First-principles data

At the hybrid DFT (HSE06) level, H interstitial in amorphous In-Sn-O (In:Sn = 5:1) (Fermi level at the conduction band minimum, against ½H2) (remark: a learned potential made the glass; not checked against measurements) shows a standard deviation among samples of the formation energy at the energetically most favorable site, charge +1 of 0.08 eV and a sample-to-sample spread (1σ) in the formation energy at the most stable site for charge -1, taking only the hydride form for charge -1 of 0.30 eV. According to HSE06 ΔSCF on r²SCAN+rVV10 geometries, a surface O atom (bonded to H and Al, and to Al of the adsorbate; donating an H bond to O; level with the adsorbate-free surface's top heavy atom) beside intact adsorbed AlMe2Cl on AlN(10-10), with one OH on each top Al and one H on each top N (coverage 1.08 per nm²) (remark: its lab check passed, but had no case like this; the surface is metastable, as it has a lower form) has an O 1s binding energy (referenced to the vacuum level of the adsorbate-free surface, calibrated to one measured line) of 537.17 eV. According to a collision-limit estimate on r²SCAN-D4//PBE0-D3(BJ), the gas-phase reaction HfCl3(OSiH3) → HfCl2(OSiH3) + Cl (remark: not checked against measurements) has a maximum possible log10 k∞ at 200 °C, k∞ in s⁻¹ of -38.8, a maximum possible log10 k∞ at 300 °C, k∞ in s⁻¹ of -29.0 and a maximum possible log10 k∞ at 400 °C, k∞ in s⁻¹ of -22.1. According to rev-vdW-DF2, Co(acac)2 adsorbed on Si-terminated CoSi2(111) precovered with 5.4 Cl per nm² (1.49 nm² cell, acac: acetylacetonate) has a Bader net charge Q_ads of -1.03 e, an adsorption-induced work function shift Δφ of -1.03 eV and a wavenumber of the stiffest harmonic adsorbate mode of 3104 cm-1. At the LAK on r²SCAN geometries level, a Zn atom (bonded to 4 O; 2.12 Å from the defect) at an O vacancy (charge +2; the missing O was bonded to 2 Ga and 2 Zn; nearest metals Ga at 1.7 Å, Zn at 2.1 Å, Ga at 2.5 Å, Zn at 2.7 Å and Ga at 3.1 Å) in a-InGaZnO₄ at a low density of 4.75 g/cm³ (remark: such values missed their lab check; a learned potential made the glass; includes a lasting rearrangement of the glass) shows a nuclear quadrupole coupling constant C_Q of ⁶⁷Zn of -10.1 MHz. At the DFT (r2SCAN) level, C substituting for O adjacent to the Cu interstitial (C_O–Cuᵢ) in alpha-aluminium oxide in R-3c (charge -1) shows a Bader charge of one O atom 2.8 Å from the defect center of -1.69 e, a Bader charge of one O atom 2.9 Å from the defect center of -1.69 e, a Bader charge of one Al atom 2.9 Å from the defect center of 2.50 e, a Bader charge of one Al atom 3.1 Å from the defect center of 2.52 e, a Bader charge of one O atom 3.1 Å from the defect center of -1.66 e and a Bader charge of one O atom 3.4 Å from the defect center of -1.69 e. According to r²SCAN molecular dynamics, the recoil ejection of O from the surface of rearranged form of fluorinated β-Ga2O3(010), with terminal F and bridging F (kick along the outward normal to the O atom, which has 3 O-Ga bonds to the surface and lies 1.75 Å below the highest atom, 1.37 nm² cell at 0 K, one trajectory after a recoil of 9.664 eV) has a largest force drawing O back toward the surface of 5.85 eV/Å, an outward z-displacement of O at max. force of 1.42 angstrom, an emission angle with respect to the normal at the moment the oxygen escapes the surface of 32 degrees, a parallel kinetic energy E∥ of O on clearing the surface of 0.14 eV, a kinetic energy of the substrate when O clears the surface of 0.74 eV and a Δr_max of the slab atoms as the ejected O comes clear of 0.71 angstrom. According to r²SCAN+rVV10//rev-vdW-DF2, the reaction Ru(PhEt)* → Ru(cyclo[C(CH2CH2)CHCHCHCHCH])* + H* on Ru(10-15) precovered with 13.3 O per nm² (1.35 nm² cell, PhEt: ethylbenzene) (remark: this method puts whole depositions too far uphill; the layer rearranges into a higher form than its reference, and a lower one may exist; the search may have missed a lower arrangement of the layer) has a ΔE_rxn (species adsorbed separately) of 1.47 eV. At the DFT (r2SCAN) level, wurtzite GaN with Ca on 16.7% of the cation sites and Zr on 16.7% of the cation sites ((0001) film at +2% biaxial strain, one quasi-random Ga32Ca8Zr8N48 cell, uniform polarization reversal through the layered hexagonal structure) (remark: not checked against measurements) shows a ferroelectric switching barrier of 250.3 meV per formula unit, a relative energy of the reversed state (initial state = 0, dopants not redistributed) of -2.1 meV per formula unit and a c-axis spontaneous polarization, half the polarization change on switching of 103.1 μC/cm2. At the PBEsol ΔSCF on r²SCAN+rVV10 geometries level, an N atom (in C4H10N; bonded to 2 C, and to Si and Ti of the surface) of reacted Ta(NtBu)(NEt2)3 (split into C12H29N3Ta (on Si and Ti) and C4H10N (on Si and Ti)) on bare, unpassivated (001) surface of the C54 polymorph of TiSi₂ (coverage 0.64 per nm²) (remark: not checked against measurements; the thin slab distorts; the surface is metastable, as it has a lower form; other products may be lower) shows a core-level N 1s binding-energy shift (relative to N bonded to 2 C and Ta in gaseous Ta(NtBu)(NEt2)3, after adding the adsorbate-free surface's work function) of -0.38 eV. According to r²SCAN ΔSCF, Cl substituting for O adjacent to Sr substituting for Zr (Cl_O–Sr_Zr) in monoclinic zirconium oxide in P2₁/c (charge -1, on the O site with 3 Zr at 2.05 to 2.16 Å, atom: Zr with 6 O at 2.04 to 2.22 Å and 1 Cl at 2.48 Å, 2.5 Å from the defect) (remark: such values missed their lab check, which had only other elements) has a ΔEB(Zr 3d) relative to the perfect crystal of -0.24 eV, an initial-state component of the zirconium 3d XPS chemical shift, referenced to the defect-free host of -0.18 eV and a final-state relaxation contribution to the Zr 3d BE shift from the perfect-lattice value of -0.06 eV. At the rev-vdW-DF2 level, the band of the bend of OH bonded to three Zn (the lower in wavenumber of 2 such; one mode per cell) at the reacting site before the step O-H* + HfCl4 → O-HfCl3* + HCl on hydroxylated wurtzite ZnO(0001) (5.6 bridging OH/nm²) (1.1 nm² cell) (remark: not checked against measurements; the slab has an unscreened polarization field; less sure, as it couples to atoms that were held) shows an IR intensity per cell from the dynamic dipole normal to the surface of 0.0 km/mol. At the hybrid DFT (HSE06) level, the Ru interstitial (Ruᵢ) in sellaite (magnesium fluoride) shows a r_min(Ru–F), charge state q = +4 of 1.88 angstrom, a r_min(Ru–F), charge state q = +3 of 1.97 angstrom, a r_min(Ru–F), charge state q = +2 of 2.01 angstrom, a r_min(Ru–F), charge state q = +1 of 2.06 angstrom, a r_min(Ru–F), charge state q = 0 of 2.12 angstrom and a r_min(Ru–F), charge state q = -1 of 2.08 angstrom. According to RPBE on r²SCAN geometries, the Pd interstitial (Pdᵢ) in hexagonal tantalum mononitride in P-6m2 (remark: not checked against measurements; it pushes an atom of N off its site) has a solution energy of Pd relative to bulk Pd of 11.34 eV. According to DFT-PBEsol, iridium atoms randomly occupying tungsten lattice sites in cubic tungsten in Im-3m (12.0 per 100 lattice sites) has a DOS at EF of 0.66 states/(eV atom). According to rev-vdW-DF2, the band of the La-O stretch of OH bonded to La (one mode per cell) at the reacting site before the step La-O-H* + HfCl4 → La-O-HfCl3* + HCl (earlier: LaCp3 binds at O-H and loses Cp as CpH, then H2O replaces the grafted group's Cp with OH, releasing CpH (twice)) on α-cristobalite SiO₂(101) surface with 4.9 single silanol groups per nm² (1.6 nm² cell) (remark: not checked against measurements; other bonds also changed, which the equation doesn't show; less sure, as it couples to atoms that were held) has an IR intensity per cell from the dynamic dipole normal to the surface of 120 km/mol.